Simulation summary

PET-OMat-S (machine-learned potential) run on Ag4 Ni1 Sc5 (P4/mmm) finished: C44 = 42.64 GPa, Poisson's ratio νH in the Hill approximation = 0.343, longitudinal sound velocity vl (polycrystalline) = 4.479 km s⁻¹, polycrystalline transverse sound velocity = 2.192 km s⁻¹, Debye characteristic temperature from elastic data = 272.9 K
PET-OMat-S (machine-learned potential) run on Co1 Ir1 O6 Sr1 (P312) finished: C44 = 36.26 GPa, Poisson's ratio νH in the Hill approximation = 0.310, longitudinal sound velocity vl (polycrystalline) = 4.994 km s⁻¹, polycrystalline transverse sound velocity = 2.619 km s⁻¹, Debye characteristic temperature from elastic data = 366.4 K
PET-MAD-S 1.6 (machine-learned potential) run on Pt3AuZn2 (P4/mmm) finished: C44 = 69.05 GPa, Poisson's ratio νH in the Hill approximation = 0.359, longitudinal sound velocity vl (polycrystalline) = 3.793 km s⁻¹, polycrystalline transverse sound velocity = 1.778 km s⁻¹, Debye characteristic temperature from elastic data = 241.9 K
PBEsol run on Ag1 B1 Ga1 Na1 O4 (I-4) finished: C44 = 69.35 GPa, ω_max(Γ) of the simulation cell = 845.7 cm^-1, ΔH_mix relative to Ag2GaBO4 (I-4) and Na2GaBO4 (I-4) = -1.640 meV per atom, Poisson's ratio νH in the Hill approximation = 0.336, longitudinal sound velocity vl (polycrystalline) = 6.020 km s⁻¹, polycrystalline transverse sound velocity = 2.995 km s⁻¹
PET-OMAD-S+D3(BJ) (machine-learned potential) run on Be1 Cd4 S1 Se4 (R3m) finished: C44 = 14.37 GPa, Poisson's ratio νH in the Hill approximation = 0.376, longitudinal sound velocity vl (polycrystalline) = 3.867 km s⁻¹, polycrystalline transverse sound velocity = 1.726 km s⁻¹, Debye characteristic temperature from elastic data = 200.1 K
MACE-MPA-0 (machine-learned potential) run on Co9 Ir1 Ru4 (P3m1) finished: C44 = 93.97 GPa, Poisson's ratio νH in the Hill approximation = 0.283
MACE-MPA-0 (machine-learned potential) run on Dy1 Ge6 Ni2 Y3 (P6/mmm) finished: C44 = 52.51 GPa, ω_max(Γ) of the simulation cell = 278.6 cm^-1, Poisson's ratio νH in the Hill approximation = 0.269, longitudinal sound velocity vl (polycrystalline) = 4.836 km s⁻¹, polycrystalline transverse sound velocity = 2.720 km s⁻¹, Debye characteristic temperature from elastic data = 332.7 K
r²SCAN+D3(BJ) run on NbSe2H (R3m) finished: C44 = 13.88 GPa, Poisson's ratio νH in the Hill approximation = 0.236
MACE-MPA-0 (machine-learned potential) run on Ni1 Pd2 Sn4 (R-3m) finished: C44 = 37.96 GPa, Poisson's ratio νH in the Hill approximation = 0.355, longitudinal sound velocity vl (polycrystalline) = 3.769 km s⁻¹, polycrystalline transverse sound velocity = 1.787 km s⁻¹, Debye characteristic temperature from elastic data = 216.7 K
MACE-MPA-0 (machine-learned potential) run on Co4 Sc5 Sn1 (P4/mmm) finished: C44 = 38.19 GPa, Poisson's ratio νH in the Hill approximation = 0.301, longitudinal sound velocity vl (polycrystalline) = 5.246 km s⁻¹, polycrystalline transverse sound velocity = 2.798 km s⁻¹, Debye characteristic temperature from elastic data = 363.6 K
SevenNet-0 (machine-learned potential) run on Ag2Al7 (P-31m) finished: C44 = 16.05 GPa, Poisson's ratio νH in the Hill approximation = 0.418, longitudinal sound velocity vl (polycrystalline) = 4.579 km s⁻¹, polycrystalline transverse sound velocity = 1.723 km s⁻¹, Debye characteristic temperature from elastic data = 227.8 K
PET-OMat-S (machine-learned potential) run on Au3 Rh2 Zn4 (P-3m1) finished: C44 = 41.41 GPa, Poisson's ratio νH in the Hill approximation = 0.364, longitudinal sound velocity vl (polycrystalline) = 3.877 km s⁻¹, polycrystalline transverse sound velocity = 1.795 km s⁻¹, Debye characteristic temperature from elastic data = 242.6 K